We ran r²SCAN+rVV10 on anti-Th3P4-type Y₄Sb₃ and found that its normalized volume derivative of the magnetic moment, (V/M)(dM/dV) is 1.89 and its bulk modulus under hydrostatic loading is 69.0 GPa.